Within DFT (r2SCAN), orthorhombic SrPt3Ge (Cmcm) is found to have a free-carrier plasma frequency of 2.76 eV, an rms band velocity at the Fermi level of 5.14 ×10⁵ m/s, a ρ_0 × λ of 35.8 ×10⁻¹⁶ Ω m², a minimum unscreened plasma frequency of 2.45 eV, a plasma frequency along the direction where it is highest of 3.02 eV and a figure of merit ρλ along the optimal transport axis of 28.7 ×10⁻¹⁶ Ω m².

Within DFT (r2SCAN), rhombohedral Mn4GeS8 (R-3m) is found to have a free-carrier plasma frequency of 2.18 eV, an rms band velocity at the Fermi level of 2.94 ×10⁵ m/s, a ρ_0 × λ of 32.7 ×10⁻¹⁶ Ω m², a minimum unscreened plasma frequency of 2.15 eV, a plasma frequency along the direction where it is highest of 2.20 eV and a figure of merit ρλ along the optimal transport axis of 32.4 ×10⁻¹⁶ Ω m².

CmSiO4 (I41/amd) was studied in DFT (r2SCAN), where its free-carrier plasma frequency equals 0.96 eV, its rms band velocity at the Fermi level equals 1.13 ×10⁵ m/s, its ρ_0 × λ equals 65.1 ×10⁻¹⁶ Ω m², its minimum unscreened plasma frequency equals 0.92 eV, its plasma frequency along the direction where it is highest equals 0.98 eV and its figure of merit ρλ along the optimal transport axis equals 64.8 ×10⁻¹⁶ Ω m².

Ag4Zn2Al (Cmmm) was studied in DFT (r2SCAN), where its free-carrier plasma frequency equals 6.69 eV, its rms band velocity at the Fermi level equals 9.89 ×10⁵ m/s, its ρ_0 × λ equals 11.5 ×10⁻¹⁶ Ω m², its minimum unscreened plasma frequency equals 6.14 eV, its plasma frequency along the direction where it is highest equals 7.58 eV and its figure of merit ρλ along the optimal transport axis equals 9.39 ×10⁻¹⁶ Ω m².

rhombohedral Fe4CoGe2 (R-3m) was studied in DFT (r2SCAN), where its free-carrier plasma frequency equals 5.39 eV, its rms band velocity at the Fermi level equals 5.11 ×10⁵ m/s, its ρ_0 × λ equals 10.9 ×10⁻¹⁶ Ω m², its minimum unscreened plasma frequency equals 4.85 eV, its plasma frequency along the direction where it is highest equals 5.64 eV and its figure of merit ρλ along the optimal transport axis equals 9.59 ×10⁻¹⁶ Ω m².

monoclinic La6Rh2N (P2_1/c) was studied in DFT (r2SCAN), where its free-carrier plasma frequency equals 1.60 eV, its rms band velocity at the Fermi level equals 1.73 ×10⁵ m/s, its ρ_0 × λ equals 36.2 ×10⁻¹⁶ Ω m², its minimum unscreened plasma frequency equals 1.40 eV, its plasma frequency along the direction where it is highest equals 1.72 eV and its figure of merit ρλ along the optimal transport axis equals 31.2 ×10⁻¹⁶ Ω m².

Within DFT (r2SCAN), tetragonal ZrTi2Ir3 (P4/mmm) is found to have a free-carrier plasma frequency of 3.65 eV, an rms band velocity at the Fermi level of 3.94 ×10⁵ m/s, a ρ_0 × λ of 16.6 ×10⁻¹⁶ Ω m², a minimum unscreened plasma frequency of 2.03 eV, a plasma frequency along the direction where it is highest of 4.23 eV and a figure of merit ρλ along the optimal transport axis of 12.8 ×10⁻¹⁶ Ω m².

tetragonal Sc2AgAu (P4/mmm) was studied in DFT (r2SCAN), where its free-carrier plasma frequency equals 5.19 eV, its rms band velocity at the Fermi level equals 5.54 ×10⁵ m/s, its ρ_0 × λ equals 10.5 ×10⁻¹⁶ Ω m², its minimum unscreened plasma frequency equals 5.08 eV, its plasma frequency along the direction where it is highest equals 5.40 eV and its figure of merit ρλ along the optimal transport axis equals 9.79 ×10⁻¹⁶ Ω m².

Within DFT (r2SCAN), Ba2Pd3InGa4 (P-4m2) is found to have a free-carrier plasma frequency of 3.86 eV, an rms band velocity at the Fermi level of 4.24 ×10⁵ m/s, a ρ_0 × λ of 15.3 ×10⁻¹⁶ Ω m², a minimum unscreened plasma frequency of 2.54 eV, a plasma frequency along the direction where it is highest of 4.37 eV and a figure of merit ρλ along the optimal transport axis of 12.1 ×10⁻¹⁶ Ω m².

Within DFT (r2SCAN), monoclinic La8RhPd2 (C2/m) is found to have a free-carrier plasma frequency of 2.08 eV, an rms band velocity at the Fermi level of 2.43 ×10⁵ m/s, a ρ_0 × λ of 29.7 ×10⁻¹⁶ Ω m², a minimum unscreened plasma frequency of 1.77 eV, a plasma frequency along the direction where it is highest of 2.35 eV and a figure of merit ρλ along the optimal transport axis of 24.4 ×10⁻¹⁶ Ω m².

Within DFT (r2SCAN), orthorhombic Ba2AgGa3 (Fmmm) is found to have a free-carrier plasma frequency of 2.79 eV, an rms band velocity at the Fermi level of 4.09 ×10⁵ m/s, a ρ_0 × λ of 28.7 ×10⁻¹⁶ Ω m², a minimum unscreened plasma frequency of 1.52 eV, a plasma frequency along the direction where it is highest of 3.33 eV and a figure of merit ρλ along the optimal transport axis of 21.7 ×10⁻¹⁶ Ω m².

Within DFT (r2SCAN), tetragonal Mg2MoRh3 (P4/mmm) is found to have a free-carrier plasma frequency of 5.85 eV, an rms band velocity at the Fermi level of 5.38 ×10⁵ m/s, a ρ_0 × λ of 8.26 ×10⁻¹⁶ Ω m², a minimum unscreened plasma frequency of 5.40 eV, a plasma frequency along the direction where it is highest of 6.06 eV and a figure of merit ρλ along the optimal transport axis of 7.74 ×10⁻¹⁶ Ω m².

Within DFT (r2SCAN), orthorhombic NiRh4Ir (Cmc2_1) is found to have a free-carrier plasma frequency of 4.82 eV, an rms band velocity at the Fermi level of 3.08 ×10⁵ m/s, a ρ_0 × λ of 7.34 ×10⁻¹⁶ Ω m², a minimum unscreened plasma frequency of 3.95 eV, a plasma frequency along the direction where it is highest of 6.14 eV and a figure of merit ρλ along the optimal transport axis of 4.82 ×10⁻¹⁶ Ω m².

monoclinic LaRuSn (C2/m) was studied in DFT (r2SCAN), where its free-carrier plasma frequency equals 2.38 eV, its rms band velocity at the Fermi level equals 3.67 ×10⁵ m/s, its ρ_0 × λ equals 34.0 ×10⁻¹⁶ Ω m², its minimum unscreened plasma frequency equals 2.03 eV, its plasma frequency along the direction where it is highest equals 2.87 eV and its figure of merit ρλ along the optimal transport axis equals 23.9 ×10⁻¹⁶ Ω m².

tetragonal RuCu3Zn4 (P4/mmm) was studied in DFT (r2SCAN), where its free-carrier plasma frequency equals 4.77 eV, its rms band velocity at the Fermi level equals 5.51 ×10⁵ m/s, its ρ_0 × λ equals 13.2 ×10⁻¹⁶ Ω m², its minimum unscreened plasma frequency equals 4.56 eV, its plasma frequency along the direction where it is highest equals 4.87 eV and its figure of merit ρλ along the optimal transport axis equals 13.0 ×10⁻¹⁶ Ω m².

tetragonal Ni2AgZn3 (P4/mmm) was studied in DFT (r2SCAN), where its free-carrier plasma frequency equals 6.51 eV, its rms band velocity at the Fermi level equals 8.00 ×10⁵ m/s, its ρ_0 × λ equals 10.2 ×10⁻¹⁶ Ω m², its minimum unscreened plasma frequency equals 6.02 eV, its plasma frequency along the direction where it is highest equals 7.38 eV and its figure of merit ρλ along the optimal transport axis equals 9.20 ×10⁻¹⁶ Ω m².

tetragonal FePd2Au (P4/mmm) was studied in DFT (r2SCAN), where its free-carrier plasma frequency equals 3.13 eV, its rms band velocity at the Fermi level equals 4.27 ×10⁵ m/s, its ρ_0 × λ equals 22.7 ×10⁻¹⁶ Ω m², its minimum unscreened plasma frequency equals 3.00 eV, its plasma frequency along the direction where it is highest equals 3.39 eV and its figure of merit ρλ along the optimal transport axis equals 18.5 ×10⁻¹⁶ Ω m².

Within DFT (r2SCAN), HfZrNi2Cu2In2 (P-4m2) is found to have a free-carrier plasma frequency of 3.60 eV, an rms band velocity at the Fermi level of 4.54 ×10⁵ m/s, a ρ_0 × λ of 17.7 ×10⁻¹⁶ Ω m², a minimum unscreened plasma frequency of 3.59 eV, a plasma frequency along the direction where it is highest of 3.61 eV and a figure of merit ρλ along the optimal transport axis of 17.6 ×10⁻¹⁶ Ω m².

hexagonal ScCo6Si4 (P-6m2) was studied in DFT (r2SCAN), where its free-carrier plasma frequency equals 2.15 eV, its rms band velocity at the Fermi level equals 2.16 ×10⁵ m/s, its ρ_0 × λ equals 24.9 ×10⁻¹⁶ Ω m², its minimum unscreened plasma frequency equals 2.04 eV, its plasma frequency along the direction where it is highest equals 2.35 eV and its figure of merit ρλ along the optimal transport axis equals 22.6 ×10⁻¹⁶ Ω m².

Within r2SCAN+U, LaCu3Ti4O12 (Im-3) is found to have a free-carrier plasma frequency of 1.38 eV, an rms band velocity at the Fermi level of 1.60 ×10⁵ m/s, a ρ_0 × λ of 42.3 ×10⁻¹⁶ Ω m² and a degree of spin polarization of the current of -100 %.

Within DFT (r2SCAN), orthorhombic Ni2SbAs (Pbcm) is found to have a free-carrier plasma frequency of 5.66 eV, an rms band velocity at the Fermi level of 6.48 ×10⁵ m/s, a ρ_0 × λ of 10.7 ×10⁻¹⁶ Ω m², a minimum unscreened plasma frequency of 5.59 eV, a plasma frequency along the direction where it is highest of 5.70 eV and a figure of merit ρλ along the optimal transport axis of 10.2 ×10⁻¹⁶ Ω m².

Within r2SCAN+rVV10, rhombohedral Sb16Te3 (R-3m) is found to have a free-carrier plasma frequency of 1.45 eV, an rms band velocity at the Fermi level of 5.76 ×10⁵ m/s, a ρ_0 × λ of 148 ×10⁻¹⁶ Ω m², a minimum unscreened plasma frequency of 1.11 eV, a plasma frequency along the direction where it is highest of 1.59 eV and a figure of merit ρλ along the optimal transport axis of 125 ×10⁻¹⁶ Ω m².

tetragonal Fe5Se4 (I4/m) was studied in DFT (r2SCAN), where its free-carrier plasma frequency equals 1.26 eV, its rms band velocity at the Fermi level equals 1.79 ×10⁵ m/s, its ρ_0 × λ equals 63.0 ×10⁻¹⁶ Ω m², its minimum unscreened plasma frequency equals 1.22 eV, its plasma frequency along the direction where it is highest equals 1.34 eV and its figure of merit ρλ along the optimal transport axis equals 58.3 ×10⁻¹⁶ Ω m².

monoclinic Ag6ZnAl3 (P2_1/m) was studied in DFT (r2SCAN), where its free-carrier plasma frequency equals 6.25 eV, its rms band velocity at the Fermi level equals 9.51 ×10⁵ m/s, its ρ_0 × λ equals 12.7 ×10⁻¹⁶ Ω m², its minimum unscreened plasma frequency equals 5.49 eV, its plasma frequency along the direction where it is highest equals 7.12 eV and its figure of merit ρλ along the optimal transport axis equals 9.79 ×10⁻¹⁶ Ω m².

Within r2SCAN+rVV10, monoclinic AgIrBr6 (C2/m) is found to have a free-carrier plasma frequency of 1.31 eV, an rms band velocity at the Fermi level of 2.05 ×10⁵ m/s, a ρ_0 × λ of 70.6 ×10⁻¹⁶ Ω m², a minimum unscreened plasma frequency of 0.52 eV, a plasma frequency along the direction where it is highest of 1.82 eV and a figure of merit ρλ along the optimal transport axis of 41.9 ×10⁻¹⁶ Ω m².

orthorhombic Sc5ZrNi6 (Cmmm) was studied in DFT (r2SCAN), where its free-carrier plasma frequency equals 5.43 eV, its rms band velocity at the Fermi level equals 5.08 ×10⁵ m/s, its ρ_0 × λ equals 8.75 ×10⁻¹⁶ Ω m², its minimum unscreened plasma frequency equals 5.26 eV, its plasma frequency along the direction where it is highest equals 5.60 eV and its figure of merit ρλ along the optimal transport axis equals 8.23 ×10⁻¹⁶ Ω m².

Within DFT (r2SCAN), tetragonal La2MgAg4Sn3 (P-4m2) is found to have a free-carrier plasma frequency of 3.61 eV, an rms band velocity at the Fermi level of 5.79 ×10⁵ m/s, a ρ_0 × λ of 22.6 ×10⁻¹⁶ Ω m², a minimum unscreened plasma frequency of 3.09 eV, a plasma frequency along the direction where it is highest of 3.85 eV and a figure of merit ρλ along the optimal transport axis of 19.6 ×10⁻¹⁶ Ω m².

Within DFT (r2SCAN), Y5Rh2In4 (Pbam) is found to have a free-carrier plasma frequency of 2.82 eV, an rms band velocity at the Fermi level of 3.61 ×10⁵ m/s, a ρ_0 × λ of 25.1 ×10⁻¹⁶ Ω m², a minimum unscreened plasma frequency of 1.91 eV, a plasma frequency along the direction where it is highest of 3.98 eV and a figure of merit ρλ along the optimal transport axis of 15.0 ×10⁻¹⁶ Ω m².

Within DFT (r2SCAN), AgAu6Zn4 (I-42m) is found to have a free-carrier plasma frequency of 5.38 eV, an rms band velocity at the Fermi level of 8.67 ×10⁵ m/s, a ρ_0 × λ of 16.1 ×10⁻¹⁶ Ω m², a minimum unscreened plasma frequency of 5.26 eV, a plasma frequency along the direction where it is highest of 5.43 eV and a figure of merit ρλ along the optimal transport axis of 15.6 ×10⁻¹⁶ Ω m².

hexagonal Sr3La (P6_3/mmc) was studied in DFT (r2SCAN), where its free-carrier plasma frequency equals 1.72 eV, its rms band velocity at the Fermi level equals 2.01 ×10⁵ m/s, its ρ_0 × λ equals 40.2 ×10⁻¹⁶ Ω m², its minimum unscreened plasma frequency equals 1.21 eV, its plasma frequency along the direction where it is highest equals 2.44 eV and its figure of merit ρλ along the optimal transport axis equals 21.8 ×10⁻¹⁶ Ω m².

tetragonal Mg4Rh5In (P4/mmm) was studied in DFT (r2SCAN), where its free-carrier plasma frequency equals 6.04 eV, its rms band velocity at the Fermi level equals 7.17 ×10⁵ m/s, its ρ_0 × λ equals 10.0 ×10⁻¹⁶ Ω m², its minimum unscreened plasma frequency equals 5.05 eV, its plasma frequency along the direction where it is highest equals 6.48 eV and its figure of merit ρλ along the optimal transport axis equals 8.55 ×10⁻¹⁶ Ω m².

Ni6GaSi (P4/mmm) was studied in DFT (r2SCAN), where its free-carrier plasma frequency equals 2.65 eV, its rms band velocity at the Fermi level equals 2.05 ×10⁵ m/s, its ρ_0 × λ equals 17.1 ×10⁻¹⁶ Ω m², its minimum unscreened plasma frequency equals 2.55 eV, its plasma frequency along the direction where it is highest equals 2.69 eV and its figure of merit ρλ along the optimal transport axis equals 16.7 ×10⁻¹⁶ Ω m².